Q: What does r2SCAN give for an interstitial C defect in the near-interface region of model 2 of the SiO₂/Si(001) stack (1.3 Å from interface 1 into the Si, q = +1: bonded to 3 Si, q = -2: bonded to 3 Si) (remark: one site in one model; its rebonding leaves an atom further out short of a bond; the same calculation in HSE06 missed its lab check)?
A: The effective correlation energy U_eff at charge state -1 is 0.09 eV.

Task: estimate the HSE06 result for an O vacancy in the near-interface region of crystalline monoclinic ZrO₂(001) on amorphous SiO₂ (site bonded to 3 Zr atoms, 5.9 Å on the monoclinic ZrO₂ side of interface 2) (remark: one site in one model; this method missed its lab check).
Answer: effective correlation energy U_eff at charge state +1 0.39 eV, effective correlation energy U_eff at charge state 0 0.89 eV and effective correlation energy U_eff at charge state -1 0.15 eV

Q: What does r2SCAN give for interstitial oxygen near the interface between amorphous HfO₂ and the underlying amorphous InGaZnO₄ (d = 3.8 Å from interface 1 into the a-HfO₂, bonded to 3 Hf (charge +2), bonded to 1 Ga, 2 Hf and 1 In (charge -2)) (remark: one site in one model; the defect moves or rebonds away from this site; its depth differs with its charge; the same calculation in HSE06 missed its lab check)?
A: The effective correlation energy U_eff at charge state -1 is -1.54 eV.

Task: estimate the r2SCAN result for N on O's site near the interface of amorphous SiO2 on amorphous InGaZnO4 (0.3 Å into the amorphous SiO2 from interface 1, at a site bonded to 1 In + 1 Si + 1 Zn) (remark: one site in one model; a nearby site is lower; a lower state of another sort isn't counted; includes a wider rearrangement of the stack; not converged with the cell's size; an unsure charge correction; its depth differs with its charge; the same calculation in HSE06 missed its lab check).
Answer: effective correlation energy U_eff at charge state +4 -0.99 eV and effective correlation energy U_eff at charge state +3 0.78 eV

Q: What does r2SCAN give for an Al vacancy in the interfacial region of pseudomorphic Al₀.₂₅Ga₀.₇₅N on GaN(0001) (interface 1 (Ga-polar (0001) GaN vs Al₀.₂₅Ga₀.₇₅N), 1.6 Å into Al₀.₂₅Ga₀.₇₅N, 4 N nearest neighbours) (remark: one site in one model; a broken-symmetry spin state; the same calculation in HSE06 missed its lab check)?
A: The effective correlation energy U_eff at charge state 0 is 0.93 eV.

Q: What does TASK give for an In vacancy near the interface of Al₂O₃ on In-terminated InP(001) (9.4 Å into the InP from interface 2, the lower cation-terminated (001) face of InP against Al2O3, at a site bonded to 4 P) (remark: one site in one model; the defect moves or rebonds away from this site; the same calculation in HSE06 missed its lab check)?
A: The effective correlation energy U_eff at charge state 0 is 0.16 eV, the effective correlation energy U_eff at charge state -1 is -0.70 eV and the effective correlation energy U_eff at charge state -2 is 0.34 eV.

Q: What does HSE06 give for a vacant C site near the interface of SiO₂ on 4H-SiC(112̄0) (6.9 Å inside the 4H-SiC as measured from interface 1, site with 4 bonds to Si) (remark: one site in one model; this method missed its lab check)?
A: The effective correlation energy U_eff at charge state +1 is 0.06 eV, the effective correlation energy U_eff at charge state 0 is 1.19 eV and the effective correlation energy U_eff at charge state -1 is -0.14 eV.

Task: estimate the TASK result for interstitial O near the interface of amorphous HfO2 on monolayer MoS2 (0.1 Å into the monolayer MoS2 from interface 1, bonded to 1 S at charge 0, bonded to 1 H + 1 Hf at charge -2) (remark: one site in one model; the defect moves or rebonds away from this site; the same calculation in HSE06 missed its lab check).
Answer: effective correlation energy U_eff at charge state -1 -0.89 eV

Task: estimate the r2SCAN result for an Al vacancy near the interface of SiO2 on the polar faces of Al0.25Ga0.75N (5.8 Å into the Al0.25Ga0.75N from interface 1, the metal face, (0001), of Al0.25Ga0.75N against SiO2, at a site bonded to 4 N) (remark: one site in one model; the defect moves or rebonds away from this site; not converged with the cell's size; an unsure charge correction; the same calculation in HSE06 missed its lab check).
Answer: effective correlation energy U_eff at charge state +3 0.92 eV

Q: What does TASK give for an O monovacancy close to the am-SiO₂/beta-Ga₂O₃(2̄01) heterointerface (1.7 Å from interface 2 on the β-Ga₂O₃ side, 3-fold Ga-coordinated site) (remark: one site in one model; a nearby site is lower; a lower state of another sort isn't counted; includes a wider rearrangement of the stack; not converged with the cell's size; the same calculation in HSE06 missed its lab check)?
A: The effective correlation energy U_eff at charge state +1 is 0.50 eV.

Q: What does HSE06 give for interstitial O near the interface of Al2O3 on cation-terminated In0.5Ga0.5As(001) (0.7 Å into the In0.5Ga0.5As from interface 2, the lower cation-terminated (001) face of In0.5Ga0.5As against Al2O3, bonded to 1 As + 1 In at charge +2, bonded to 1 Al + 1 Ga + 1 In at charge -2) (remark: one site in one model; includes a wider rearrangement of the stack; the defect moves or rebonds away from this site; not converged with the cell's size; its depth differs with its charge; this method missed its lab check)?
A: The effective correlation energy U_eff at charge state 0 is 1.39 eV.

Task: estimate the HISS result for an O vacancy near the a-Al₂O₃/SnO(001) interface (7.6 Å from interface 2 on the SnO side, site with 4 Sn neighbors) (remark: one site in one model; not converged with the cell's size; the same calculation in HSE06 missed its lab check).
Answer: effective correlation energy U_eff at charge state +1 0.22 eV